DFT results

Crystal  Symmetry  Theory  Mean distance from Cu to its 3 nearest neighbours [Å]  Mean distance from Ag to its 3 nearest neighbours [Å]
CsLiCuAgBr₄  C2  HSE06  2.465  2.626